| compound | symmetry | case | theory | remark | cleaving energy [J m⁻²] |
|---|---|---|---|---|---|
| r-BN | R3m | sheet, 2 layers | r2SCAN+rVV10 | - | 0.4 |
| PtSSe | P21/m | sheet, 2 layers | optB88-vdW | - | 0.4 |
| LiSbO₂ | P4mm, No. 99 | 2D form, 1 layer | rev-vdW-DF2 | - | 0.2 |
| HfSeTe | P3̄m1, No. 164 | 2D form, 4 layers | PBE+D3(BJ) | - | 0.5 |
| ordered W₀.₅Mo₀.₅Se₂ | Pmmn, No. 59 | 2D form, 3 layers | MACE-MPA-0+D3(BJ) (machine-learned potential) | - | 0.5 |
| ZrSnS₄ | P2/m, No. 10 | 2D form, 1 layer | PBE+D3(BJ) | - | 0.4 |
| Janus SnSSe | - | 2D form, 3 layers | PET-OMat-S+D3(BJ) (machine-learned potential) | - | 0.4 |
| B₃P₂N | Cmcm, No. 63 | 2D form, 2 layers | rev-vdW-DF2 | - | 0.4 |
| ordered FeS₀.₅Se₀.₅ | P4mm, No. 99 | 2D form, 2 layers | PBE+D3(BJ) | doubtful | 0.5 |
| Pt₃Te₂ | I4/mmm, No. 139 | 2D form, 2 layers | PBE+D3(BJ) | - | 0.8 |
| gamma-InSe | R3m | sheet, 1 layer | PBE+D4 | - | 0.3 |
| YOI | P4/nmm, No. 129 | 2D form, 1 layer | SevenNet-l3i5+D3(BJ) (machine-learned potential) | - | 0.3 |